rev-vdW-DF2 gives the reaction AlH(CH3)2* → Al(CH3)2* + H* on Al/Ni-terminated NiAl(110) precovered with 3.0 (EtCp) per nm² (1.64 nm² cell) (remark: the layer rearranges into a higher form than its reference, and a lower one may exist) a breaking Al-H bond distance at the TS of 2.81 Å, a ν<sub>imag</sub> of the transition state (magnitude, slab frozen) of 267 cm^-1, a net Bader charge of the adsorbate at the transition state of 0.05 e and a ZPE correction to E<sub>a</sub>,fwd of -0.06 eV.
rev-vdW-DF2 gives the reaction AlH(CH3)2* → Al(CH3)2* + H* on Al-terminated RuAl(100) precovered with 1.9 chd per nm² (1.61 nm² cell, chd: 1,3-cyclohexadiene) (remark: the program warned about an electronic state) a breaking Al-H bond distance at the TS of 3.69 Å, a ν<sub>imag</sub> of the transition state (magnitude, slab frozen) of 276 cm^-1, a net Bader charge of the adsorbate at the transition state of -0.39 e and a ZPE correction to E<sub>a</sub>,fwd of -0.10 eV.